Computed values

* subsurface interstitial H under the Al-terminated Al3Ta(110) surface, 1.4 H atoms/nm², most stable site 2.15 to 5 Å deep: rev-vdW-DF2 vibrational frequency of H in the fixed host (lowest of three modes) 509 cm⁻¹, vibrational frequency of H in the fixed host (middle of three modes) 673 cm⁻¹, vibrational frequency of H in the fixed host (highest of three modes) 1647 cm⁻¹